Relaxed structures from a DFT study of Ru at the Σ13 (320)[001] symmetric tilt grain boundary in fcc Cu

They can include metastable forms and reference structures, such as a clean host or a free molecule. Learned potentials proposed many of the starting structures, and made any amorphous part.

A bicrystal and its third vector (Cu149Ru, net moment 1 μB), relaxed in r2SCAN:
150
Lattice="5.3635 6.4461 0 -5.3635 6.4461 0 0 0 25.354" pbc="T T T"
Cu -1.789 2.51 0
Cu 1.788 2.514 0
Cu -3.575 6.279 0
Cu 0.001 6.287 0
Cu 3.575 6.287 0
Cu 0.002 8.956 0
Cu -1.785 4.935 1.135
Cu 1.788 4.936 1.136
Cu -0.003 11.381 1.135
Cu 0.003 1.015 1.276
Cu -1.79 7.461 1.276
Cu 1.788 7.462 1.279
Cu 0.001 3.437 1.749
Cu -1.789 9.883 1.749
Cu 1.788 9.885 1.752
Cu -3.575 5.956 2.459
Cu 0 5.96 2.46
Cu 3.576 5.96 2.46
Cu -3.576 8.451 2.735
Cu -0.001 8.454 2.732
Cu 3.577 8.454 2.732
Cu -1.788 4.432 3.449
Cu 1.788 4.432 3.449
Cu 0 10.878 3.449
Cu 0 0.513 3.832
Cu -1.787 6.96 3.832
Cu 1.788 6.961 3.833
Cu 0.001 2.963 4.305
Cu -1.789 9.408 4.305
Cu 1.788 9.408 4.308
Cu -3.575 5.447 4.902
Cu 0.003 5.443 4.9
Cu 3.574 5.443 4.9
Cu -3.576 7.936 5.289
Cu -0.001 7.937 5.286
Cu 3.577 7.937 5.286
Cu 1.788 3.949 5.881
Cu -1.788 3.95 5.874
Cu 0.001 10.396 5.874
Cu -1.784 6.436 6.336
Cu 1.788 6.439 6.336
Cu -0.003 12.882 6.336
Cu 0 2.478 6.791
Cu -1.788 8.924 6.791
Cu 1.788 8.926 6.794
Cu -3.576 4.935 7.387
Cu 0.002 4.936 7.383
Cu 3.575 4.936 7.383
Cu -3.576 7.428 7.767
Cu 0.001 7.43 7.772
Cu 3.575 7.431 7.773
Cu -1.784 3.464 8.36
Cu 1.789 3.464 8.372
Cu -0.003 9.91 8.36
Cu -1.787 5.915 8.838
Cu 1.788 5.915 8.839
Cu -0.001 12.361 8.838
Cu 0.002 1.992 9.224
Cu -1.789 8.438 9.224
Cu 1.788 8.438 9.22
Cu -3.575 4.42 9.938
Cu 0.004 4.421 9.936
Cu 3.573 4.421 9.936
Cu -3.575 6.913 10.212
Cu 0.002 6.911 10.216
Cu 3.574 6.91 10.217
Cu -1.779 2.988 10.903
Cu 1.788 2.984 10.932
Cu -0.008 9.433 10.904
Cu -1.784 5.413 11.399
Cu 1.788 5.406 11.398
Cu -0.003 11.859 11.4
Cu -0.003 1.491 11.541
Cu -1.785 7.937 11.541
Cu 1.789 7.939 11.54
Cu -0.002 3.905 12.677
Cu -3.575 6.607 12.679
Cu 0.005 6.583 12.678
Cu 3.572 6.583 12.679
Cu -1.785 10.351 12.678
Ru 1.788 10.363 12.677
Cu -0.002 1.49 13.816
Cu -1.784 7.937 13.816
Cu 1.788 7.938 13.817
Cu -1.784 5.412 13.956
Cu 1.788 5.405 13.958
Cu -0.003 11.859 13.958
Cu 1.789 2.984 14.424
Cu -1.779 2.987 14.45
Cu -0.008 9.434 14.451
Cu -3.575 6.913 15.145
Cu 0.002 6.909 15.139
Cu 3.574 6.91 15.14
Cu -3.575 4.42 15.417
Cu 0.003 4.42 15.419
Cu 3.573 4.421 15.418
Cu 0.002 1.991 16.133
Cu -1.789 8.438 16.133
Cu 1.788 8.438 16.135
Cu -1.787 5.915 16.517
Cu 1.788 5.915 16.516
Cu 0 12.361 16.518
Cu -1.784 3.464 16.995
Cu 1.788 3.464 16.984
Cu -0.003 9.91 16.995
Cu -3.575 7.428 17.589
Cu 0.002 7.431 17.583
Cu 3.576 7.43 17.584
Cu -3.575 4.934 17.967
Cu 0.002 4.936 17.971
Cu 3.574 4.936 17.971
Cu 0.001 2.478 18.564
Cu -1.787 8.924 18.564
Cu 1.789 8.926 18.561
Cu -1.784 6.436 19.019
Cu 1.788 6.438 19.019
Cu -0.003 12.882 19.019
Cu 1.788 3.948 19.474
Cu -1.788 3.95 19.48
Cu 0 10.396 19.48
Cu -3.575 7.937 20.067
Cu 0 7.937 20.069
Cu 3.578 7.937 20.07
Cu -3.576 5.447 20.452
Cu 0.002 5.443 20.454
Cu 3.574 5.443 20.454
Cu 1.789 9.408 21.047
Cu 0.002 2.962 21.05
Cu -1.788 9.408 21.05
Cu 0 0.513 21.522
Cu -1.788 6.959 21.522
Cu 1.788 6.961 21.522
Cu -1.787 4.432 21.905
Cu 1.788 4.432 21.905
Cu 0.001 10.878 21.904
Cu -3.575 8.451 22.62
Cu 0 8.454 22.623
Cu 3.577 8.454 22.623
Cu -3.575 5.956 22.895
Cu 0 5.96 22.894
Cu 3.576 5.96 22.894
Cu 0.001 3.437 23.605
Cu -1.789 9.883 23.605
Cu 1.788 9.885 23.602
Cu 0.003 1.015 24.077
Cu -1.79 7.461 24.077
Cu 1.788 7.462 24.074
Cu -1.785 4.935 24.218
Cu 1.788 4.936 24.218
Cu -0.003 11.381 24.218

A bicrystal and its third vector (Cu49Ru, net moment 1.4 μB), relaxed in r2SCAN:
50
Lattice="3.5757 0 0 1.7878 6.4461 -0.0001 0.0001 -0.0005 25.3991" pbc="T T T"
Cu 1.788 2.511 0.001
Cu 3.576 6.286 0.001
Cu 1.788 4.935 1.135
Cu 3.576 1.017 1.278
Cu 3.576 3.439 1.752
Cu 3.576 5.96 2.46
Cu 1.788 2.01 2.737
Cu 1.788 4.435 3.449
Cu 3.576 0.518 3.834
Cu 3.576 2.966 4.31
Cu 3.576 5.45 4.901
Cu 1.788 1.495 5.291
Cu 1.788 3.956 5.875
Cu 1.788 6.443 6.34
Cu 3.576 2.485 6.796
Cu 3.576 4.945 7.387
Cu 1.788 0.992 7.777
Cu 1.788 3.473 8.361
Cu 1.788 5.928 8.845
Cu 3.576 1.998 9.228
Cu 3.576 4.433 9.936
Cu 1.788 0.472 10.226
Cu 1.788 2.995 10.899
Cu 1.788 5.425 11.412
Cu 3.576 1.503 11.555
Cu 1.788 0.167 12.7
Ru 3.576 3.901 12.7
Cu 3.576 1.503 13.845
Cu 1.788 5.425 13.988
Cu 1.788 2.994 14.501
Cu 1.788 0.472 15.174
Cu 3.576 4.433 15.464
Cu 3.576 1.998 16.172
Cu 1.788 5.927 16.555
Cu 1.788 3.473 17.039
Cu 1.788 0.991 17.623
Cu 3.576 4.944 18.013
Cu 3.576 2.484 18.605
Cu 1.788 6.442 19.06
Cu 1.788 3.956 19.525
Cu 1.788 1.494 20.109
Cu 3.576 5.45 20.499
Cu 3.576 2.966 21.091
Cu 3.576 0.517 21.566
Cu 1.788 4.434 21.951
Cu 1.788 2.009 22.663
Cu 3.576 5.959 22.94
Cu 3.576 3.438 23.648
Cu 3.576 1.016 24.122
Cu 1.788 4.934 24.265
